{"formula": "ordered K1.5Na0.5TeO3", "sg": "P-3", "case": "-2.4% (0001) biaxial strain", "xc": "PBE+D3(BJ)", "effective mass of electrons [m0]": 1.16}
{"formula": "HgSnBi2", "sg": "R3m", "xc": "PET-MAD-S 1.6 (machine-learned potential)", "remark": "without LO-TO splitting", "maximum zone-center phonon frequency (no LO-TO splitting) [cm-1]": 160}
{"formula": "Ba2FeNbO6", "sg": "Amm2", "case": "spins ferromagnetic", "xc": "r2SCAN meta-GGA", "net magnetic moment μ [μ_B/atom]": 0.47}
{"formula": "PdNiGe2", "sg": "Pmc21", "xc": "DFT (PBEsol)", "remark": "doubtful: it includes the strain energy of another functional's geometry", "formation enthalpy [eV atom⁻¹]": -0.38}
{"formula": "Nb2CS2", "case": "atomically thin sheet, uniaxial Δa/a_0 = +1%, with a the shortest lattice vector", "xc": "DFT (PBEsol)", "density of states N(E) averaged over approximately E_F ± 0.2 eV [states/eV per atom]": 0.281, "elastic strain energy [meV/atom]": 1.076, "uniaxial stress (tension positive) [N/m]": 2.076}
{"formula": "PbSrHf2O6", "sg": "Pmm2", "xc": "WC", "remark": "doubtful: it includes the strain energy of another functional's geometry", "formation enthalpy [eV atom⁻¹]": -2.98}
{"formula": "CrTaO4", "sg": "I4_1md", "case": "ISPIN = 1", "xc": "DFT (PBEsol)", "energy relative to the FM-initialized state [meV per Cr atom]": 918.2}
{"formula": "Mg2Zn3S4Se", "sg": "R3m", "case": "+3% biaxial strain in the (0001) plane", "xc": "DFT (PBE)", "hole effective mass (harmonic mean over directions) [m0]": 0.433}
{"formula": "K2AuNbO4", "sg": "P-6m2", "xc": "MACE-MPA-0 (machine-learned potential)", "mean atomic volume [Å3/atom]": 17.7}
{"formula": "Pb3ZrTi2O9", "sg": "P4mm", "xc": "DFT (PBEsol)", "effective mass of electrons [m0]": 0.80}
{"formula": "SiC", "sg": "P3m1", "xc": "PBE+D3(BJ)", "remark": "doubtful: it includes the strain energy of another functional's geometry", "energy relative to the P63mc phase [meV/atom]": 1.04}
{"formula": "ScGaO3", "sg": "P6_3/mmc", "xc": "GW (G0W0@PBE)", "theoretical E_g^dir [eV]": 4.813}